Calculated properties

The (10-6) surface of Cd6ZnSb2Te4 [C2/c] was studied in the study of adsorption in HSE06 (starting from r²SCAN+rVV10's structures), where its oxygen adsorption energy calculated with the HSE06 hybrid functional equals 1.36 eV, its sulfur adsorption energy calculated with the HSE06 hybrid functional equals -0.16 eV and its HSE06 adsorption energy of O relative to that of S equals 1.52 eV. GaTi4Se4S4 (100) [F-43m] was studied in the study of adsorption in HSE06 (starting from r²SCAN's structures), where its oxygen adsorption energy calculated with the HSE06 hybrid functional equals 0.55 eV, its HSE06 adsorption energy of CO equals -0.55 eV and its atomic oxygen adsorption energy minus CO adsorption energy with the HSE06 hybrid functional equals 1.09 eV. YPb2Ge (010) [Cmcm] was studied in the study of adsorption in HSE06 (starting from r²SCAN's structures), where its oxygen adsorption energy calculated with the HSE06 hybrid functional equals 0.17 eV. Within the study of adsorption in HSE06 (starting from r²SCAN's structures), CuAu3 (111) [I-43m] is found to have an oxygen adsorption energy calculated with the HSE06 hybrid functional of 1.28 eV, a HSE06 adsorption energy of OH of -0.14 eV and an atomic oxygen adsorption energy minus OH adsorption energy with the HSE06 hybrid functional of 1.42 eV. The (100) surface of MgIn2SnN4 [I-4] was studied in the study of adsorption in HSE06 (starting from r²SCAN+rVV10's structures), where its oxygen adsorption energy calculated with the HSE06 hybrid functional equals -0.42 eV. Within the study of adsorption in HSE06 (starting from r²SCAN's structures), Sc2GaTe (001) [I4_1/amd] is found to have an oxygen adsorption energy calculated with the HSE06 hybrid functional of 0.56 eV. Ag2CdSnSe2S2 (100) [P2_1] was studied in the study of adsorption in HSE06 (starting from r²SCAN+rVV10's structures), where its oxygen adsorption energy calculated with the HSE06 hybrid functional equals 2.39 eV, its sulfur adsorption energy calculated with the HSE06 hybrid functional equals 0.26 eV and its HSE06 adsorption energy of O relative to that of S equals 2.13 eV. TlIn7P8 (10-10) [P3m1] was studied in the study of adsorption in HSE06 (starting from r²SCAN+rVV10's structures), where its oxygen adsorption energy calculated with the HSE06 hybrid functional equals 1.03 eV.